{"compound": "(001) superlattice composed of the perovskites SrTiO₃ and LaScO₃", "system": "1/1 cation-layer stacking, stress-free", "method": "HSE06 on r2SCAN+rVV10 geometries", "remark": "not checked against measurements", "energy with respect to 0.5 SrTiO₃ + 0.5 LaScO₃ in their perovskite phases [meV per formula unit]": 91.2}